DFT results

Within r2SCAN, Y2RhIr3Si4 (space group P-4m2) is found to have a plasma frequency of 3.97 eV, a rms Fermi velocity of 4.64 ×10⁵ m/s, a resistivity times mean free path of 15.8 ×10⁻¹⁶ Ω m², a lowest plasma frequency of 2.15 eV, a highest plasma frequency of 4.62 eV and a resistivity times mean free path along best axis of 12.0 ×10⁻¹⁶ Ω m².
Within r2SCAN, Ti2TaZn2 intermetallic (space group No. 139) is found to have a plasma frequency of 4.05 eV, a rms Fermi velocity of 3.92 ×10⁵ m/s, a resistivity times mean free path of 13.1 ×10⁻¹⁶ Ω m², a lowest plasma frequency of 2.46 eV, a highest plasma frequency of 4.64 eV and a resistivity times mean free path along best axis of 9.93 ×10⁻¹⁶ Ω m².
La6Pd13Zn4 intermetallic (space group No. 229) was studied in r2SCAN, where its plasma frequency equals 2.62 eV, its rms Fermi velocity equals 3.77 ×10⁵ m/s and its resistivity times mean free path equals 28.0 ×10⁻¹⁶ Ω m².
the gold tin telluride Au2SnTe3 (space group No. 12) was studied in r2SCAN+rVV10, where its plasma frequency equals 2.46 eV, its rms Fermi velocity equals 3.94 ×10⁵ m/s, its resistivity times mean free path equals 34.1 ×10⁻¹⁶ Ω m², its lowest plasma frequency equals 1.55 eV, its highest plasma frequency equals 3.11 eV and its resistivity times mean free path along best axis equals 22.4 ×10⁻¹⁶ Ω m².
Within r2SCAN, V6Cr5Ga intermetallic (space group No. 71) is found to have a plasma frequency of 3.21 eV, a rms Fermi velocity of 2.36 ×10⁵ m/s, a resistivity times mean free path of 12.5 ×10⁻¹⁶ Ω m², a lowest plasma frequency of 3.03 eV, a highest plasma frequency of 3.52 eV and a resistivity times mean free path along best axis of 10.3 ×10⁻¹⁶ Ω m².
the copper gold germanide Cu2Au2Ge (space group No. 12) was studied in r2SCAN, where its plasma frequency equals 6.69 eV, its rms Fermi velocity equals 10.1 ×10⁵ m/s, its resistivity times mean free path equals 12.2 ×10⁻¹⁶ Ω m², its lowest plasma frequency equals 5.36 eV, its highest plasma frequency equals 7.47 eV and its resistivity times mean free path along best axis equals 10.3 ×10⁻¹⁶ Ω m².
Mo2TeSe2S (space group P3m1) was studied in r2SCAN+rVV10, where its plasma frequency equals 0.55 eV, its rms Fermi velocity equals 1.91 ×10⁵ m/s, its resistivity times mean free path equals 332 ×10⁻¹⁶ Ω m², its lowest plasma frequency equals 0.00 eV, its highest plasma frequency equals 0.68 eV and its resistivity times mean free path along best axis equals 221 ×10⁻¹⁶ Ω m².
V4W3Mo intermetallic (space group No. 47) was studied in r2SCAN, where its plasma frequency equals 7.10 eV, its rms Fermi velocity equals 5.80 ×10⁵ m/s, its resistivity times mean free path equals 6.55 ×10⁻¹⁶ Ω m², its lowest plasma frequency equals 6.43 eV, its highest plasma frequency equals 7.63 eV and its resistivity times mean free path along best axis equals 5.63 ×10⁻¹⁶ Ω m².
the terbium iridium silicide TbIrSi3 (space group No. 107) was studied in r2SCAN, where its plasma frequency equals 4.16 eV, its rms Fermi velocity equals 6.70 ×10⁵ m/s, its resistivity times mean free path equals 20.0 ×10⁻¹⁶ Ω m², its lowest plasma frequency equals 4.11 eV, its highest plasma frequency equals 4.19 eV and its resistivity times mean free path along best axis equals 18.8 ×10⁻¹⁶ Ω m².
Within r2SCAN, the yttrium iridium tin germanide Y2Ir4SnGe3 (space group No. 115) is found to have a plasma frequency of 3.90 eV, a rms Fermi velocity of 4.85 ×10⁵ m/s, a resistivity times mean free path of 16.8 ×10⁻¹⁶ Ω m², a lowest plasma frequency of 2.58 eV, a highest plasma frequency of 4.41 eV and a resistivity times mean free path along best axis of 13.4 ×10⁻¹⁶ Ω m².
LaSn (space group Cmcm) was studied in r2SCAN, where its plasma frequency equals 2.88 eV, its rms Fermi velocity equals 3.76 ×10⁵ m/s, its resistivity times mean free path equals 23.6 ×10⁻¹⁶ Ω m², its lowest plasma frequency equals 1.49 eV, its highest plasma frequency equals 4.12 eV and its resistivity times mean free path along best axis equals 11.2 ×10⁻¹⁶ Ω m².
Pd5In6 intermetallic (space group No. 71) was studied in r2SCAN, where its plasma frequency equals 5.47 eV, its rms Fermi velocity equals 8.47 ×10⁵ m/s, its resistivity times mean free path equals 14.4 ×10⁻¹⁶ Ω m², its lowest plasma frequency equals 4.68 eV, its highest plasma frequency equals 5.94 eV and its resistivity times mean free path along best axis equals 12.4 ×10⁻¹⁶ Ω m².